DFT results

NiSiV (#216) (shear strain of +3.38% between the [001] and [110] directions) was studied in GGA-PBE, where its magnetic moment equals 0.28 μB/atom. Within GGA-PBEsol, CoMnNi6 (#166) is found to have a magnetic moment of 1.01 μB/atom.